* SrCdAsI (R-3m): rVV10 elastic modulus C13 14.25 GPa, elastic modulus C33 36.00 GPa, elastic modulus C44 9.71 GPa, Poisson's ratio (Voigt–Reuss–Hill average) 0.279
* CaRuGa2 (P4/mmm): GGA-PBEsol elastic modulus C13 63.28 GPa, elastic modulus C33 136.6 GPa, elastic modulus C44 65.69 GPa, Drude ħω_p (rms average over x, y and z) 3.984 eV, intraband plasma frequency ωp (E ∥ ab) 3.902 eV, ħω_p,c 4.143 eV
* YIr2Sn (I4/mmm): HSE06 elastic modulus C13 126.3 GPa, elastic modulus C33 288.8 GPa, elastic modulus C44 85.07 GPa, Poisson's ratio (Voigt–Reuss–Hill average) 0.294, longitudinal sound speed in the polycrystalline material 4.612 km/s, polycrystalline transverse sound velocity 2.492 km/s
* Ti2ZnSn intermetallic (P4/mmm): HSEsol elastic modulus C13 90.05 GPa, elastic modulus C33 203.0 GPa, elastic modulus C44 112.6 GPa, Poisson's ratio (Voigt–Reuss–Hill average) 0.239, longitudinal sound speed in the polycrystalline material 5.769 km/s, polycrystalline transverse sound velocity 3.377 km/s
* GeAlSbSe (P3m1): LDA elastic modulus C13 16.52 GPa, elastic modulus C33 24.13 GPa, elastic modulus C44 10.37 GPa, Poisson's ratio (Voigt–Reuss–Hill average) 0.249
* Cd2HgZnS4 (cadmium mercury zinc sulfide) (P-4m2): GGA-PBEsol elastic modulus C13 57.69 GPa, elastic modulus C33 82.45 GPa, elastic modulus C44 28.59 GPa, Poisson's ratio (Voigt–Reuss–Hill average) 0.360, longitudinal sound speed in the polycrystalline material 4.080 km/s, polycrystalline transverse sound velocity 1.907 km/s
* Ac2SH4 (R-3m): LDA elastic modulus C13 36.68 GPa, elastic modulus C33 123.8 GPa, elastic modulus C44 29.82 GPa, Poisson's ratio (Voigt–Reuss–Hill average) 0.267, longitudinal sound speed in the polycrystalline material 4.167 km/s, polycrystalline transverse sound velocity 2.351 km/s
* Mg2Zn4Se5Te (P3m1): GGA-PBEsol elastic modulus C13 34.80 GPa, elastic modulus C33 99.93 GPa, elastic modulus C44 15.55 GPa, Poisson's ratio (Voigt–Reuss–Hill average) 0.335, longitudinal sound speed in the polycrystalline material 4.181 km/s, polycrystalline transverse sound velocity 2.083 km/s
* LaSb2O4Br (P4/mmm): LDA elastic modulus C13 39.40 GPa, elastic modulus C33 94.87 GPa, elastic modulus C44 29.08 GPa, Poisson's ratio (Voigt–Reuss–Hill average) 0.270, longitudinal sound speed in the polycrystalline material 4.578 km/s, polycrystalline transverse sound velocity 2.571 km/s
* MgTi2Mo intermetallic (P4/mmm): GGA-PBEsol elastic modulus C13 66.09 GPa, elastic modulus C33 95.24 GPa, elastic modulus C44 24.06 GPa, Drude ħω_p (rms average over x, y and z) 3.520 eV, intraband plasma frequency ωp (E ∥ ab) 3.625 eV, mean ρ0 × λ over crystal directions 12.83 10⁻¹⁶ Ω m²
* TaZnAl2 intermetallic (I-4m2): GGA-PBEsol elastic modulus C13 70.00 GPa, elastic modulus C33 245.7 GPa, elastic modulus C44 101.6 GPa, Drude ħω_p (rms average over x, y and z) 4.361 eV, intraband plasma frequency ωp (E ∥ ab) 4.378 eV, ħω_p,c 4.327 eV
* Ti2ZnGe (titanium zinc germanide) (P4/mmm): GGA-PBEsol elastic modulus C13 106.5 GPa, elastic modulus C33 199.6 GPa, elastic modulus C44 116.3 GPa, Poisson's ratio (Voigt–Reuss–Hill average) 0.270, longitudinal sound speed in the polycrystalline material 5.931 km/s, polycrystalline transverse sound velocity 3.331 km/s
* Ag2ZnCl4 (silver zinc chloride) (I-42m): GGA-PBEsol elastic modulus C13 12.79 GPa, elastic modulus C33 17.29 GPa, elastic modulus C44 5.88 GPa, Poisson's ratio (Voigt–Reuss–Hill average) 0.383, longitudinal sound speed in the polycrystalline material 2.126 km/s, polycrystalline transverse sound velocity 0.927 km/s
* WNi2Al (P4/mmm): GGA-PBEsol elastic modulus C13 192.9 GPa, elastic modulus C33 255.5 GPa, elastic modulus C44 161.4 GPa, Drude ħω_p (rms average over x, y and z) 5.917 eV, intraband plasma frequency ωp (E ∥ ab) 6.410 eV, ħω_p,c 4.783 eV
* GdTeSe2O (P4/nmm): r²SCAN elastic modulus C13 23.18 GPa, elastic modulus C33 98.58 GPa, elastic modulus C44 19.01 GPa, maximum spin magnetic moment on a single atom 6.868 μB, Poisson's ratio (Voigt–Reuss–Hill average) 0.299, longitudinal sound speed in the polycrystalline material 4.014 km/s
* MgZrRuAg intermetallic (P4mm): GGA-PBEsol elastic modulus C13 85.73 GPa, elastic modulus C33 112.1 GPa, elastic modulus C44 50.58 GPa, Drude ħω_p (rms average over x, y and z) 4.238 eV, intraband plasma frequency ωp (E ∥ ab) 3.864 eV, ħω_p,c 4.901 eV
* MgPtPd2 intermetallic (P4/mmm): HSE06 elastic modulus C13 140.2 GPa, elastic modulus C33 197.8 GPa, elastic modulus C44 77.48 GPa, Poisson's ratio (Voigt–Reuss–Hill average) 0.354, longitudinal sound speed in the polycrystalline material 4.340 km/s, polycrystalline transverse sound velocity 2.061 km/s
* HfSn3S7Se (P3m1): rVV10 elastic modulus C13 14.64 GPa, elastic modulus C33 34.94 GPa, elastic modulus C44 9.41 GPa, Poisson's ratio (Voigt–Reuss–Hill average) 0.257
* MoZn2Ga intermetallic (P4/mmm): vdW-DF2 elastic modulus C13 79.87 GPa, elastic modulus C33 118.3 GPa, elastic modulus C44 53.84 GPa, Poisson's ratio (Voigt–Reuss–Hill average) 0.338
* SrCdOTe (P63mc): GGA-PBEsol elastic modulus C13 31.26 GPa, elastic modulus C33 61.90 GPa, elastic modulus C44 21.13 GPa, Poisson's ratio (Voigt–Reuss–Hill average) 0.308, longitudinal sound speed in the polycrystalline material 3.636 km/s, polycrystalline transverse sound velocity 1.914 km/s
* KBaSF (P4/nmm): GGA-PBEsol elastic modulus C13 26.19 GPa, elastic modulus C33 55.69 GPa, elastic modulus C44 13.61 GPa, Poisson's ratio (Voigt–Reuss–Hill average) 0.314, longitudinal sound speed in the polycrystalline material 3.838 km/s, polycrystalline transverse sound velocity 1.998 km/s
* RuRh2Ag intermetallic (P4/mmm): GGA-PBEsol elastic modulus C13 164.4 GPa, elastic modulus C33 316.5 GPa, elastic modulus C44 121.5 GPa, Drude ħω_p (rms average over x, y and z) 6.753 eV, intraband plasma frequency ωp (E ∥ ab) 7.263 eV, ħω_p,c 5.595 eV
* BaEu4Na intermetallic (P4/mmm): r²SCAN elastic modulus C13 9.23 GPa, elastic modulus C33 16.40 GPa, elastic modulus C44 10.67 GPa, maximum spin magnetic moment on a single atom 7.673 μB, Poisson's ratio (Voigt–Reuss–Hill average) 0.247, longitudinal sound speed in the polycrystalline material 2.123 km/s
* Ca2MgSe3 (P-3m1): GGA-PBEsol elastic modulus C13 35.65 GPa, elastic modulus C33 97.88 GPa, elastic modulus C44 39.95 GPa, Poisson's ratio (Voigt–Reuss–Hill average) 0.241, longitudinal sound speed in the polycrystalline material 5.063 km/s, polycrystalline transverse sound velocity 2.956 km/s
* Ga2Al3P2Sb3 (R3m): GGA-PBEsol elastic modulus C13 32.48 GPa, elastic modulus C33 128.1 GPa, elastic modulus C44 30.04 GPa, Poisson's ratio (Voigt–Reuss–Hill average) 0.264, Vickers hardness HV from an empirical formula 5.323 GPa, longitudinal sound speed in the polycrystalline material 5.080 km/s
* LaTiZnGe2 (lanthanum titanium zinc germanide) (I-4m2): GGA-PBEsol elastic modulus C13 61.59 GPa, elastic modulus C33 137.4 GPa, elastic modulus C44 52.11 GPa, maximum spin magnetic moment on a single atom 0.137 μB, Drude ħω_p (rms average over x, y and z) 2.501 eV, intraband plasma frequency ωp (E ∥ ab) 2.434 eV
* TaAl intermetallic (P63/mmc): GGA-PBEsol elastic modulus C13 81.98 GPa, elastic modulus C33 327.2 GPa, elastic modulus C44 108.2 GPa, Poisson's ratio (Voigt–Reuss–Hill average) 0.251, longitudinal sound speed in the polycrystalline material 5.379 km/s, polycrystalline transverse sound velocity 3.102 km/s
* W2SiP (P4mm): GGA-PBEsol elastic modulus C13 149.4 GPa, elastic modulus C33 469.4 GPa, elastic modulus C44 180.7 GPa, Drude ħω_p (rms average over x, y and z) 5.145 eV, intraband plasma frequency ωp (E ∥ ab) 4.995 eV, ħω_p,c 5.433 eV
* lithium aluminum disulfide (P-3m1): GGA-PBEsol elastic modulus C13 18.22 GPa, elastic modulus C33 113.1 GPa, elastic modulus C44 29.02 GPa, Poisson's ratio (Voigt–Reuss–Hill average) 0.229, longitudinal sound speed in the polycrystalline material 6.890 km/s, polycrystalline transverse sound velocity 4.085 km/s
* CoCuSn2 (P-3m1): GGA-PBEsol elastic modulus C13 81.83 GPa, elastic modulus C33 190.8 GPa, elastic modulus C44 70.51 GPa, Drude ħω_p (rms average over x, y and z) 5.863 eV, intraband plasma frequency ωp (E ∥ ab) 6.542 eV, ħω_p,c 4.184 eV
* CuAuAgIn intermetallic (I-4m2): HSE06 elastic modulus C13 101.8 GPa, elastic modulus C33 121.9 GPa, elastic modulus C44 45.39 GPa, Poisson's ratio (Voigt–Reuss–Hill average) 0.396
* lanthanum scandate (P-6m2): GGA-PBEsol elastic modulus C13 51.89 GPa, elastic modulus C33 343.6 GPa, elastic modulus C44 23.90 GPa, Poisson's ratio (Voigt–Reuss–Hill average) 0.355, longitudinal sound speed in the polycrystalline material 6.286 km/s, polycrystalline transverse sound velocity 2.980 km/s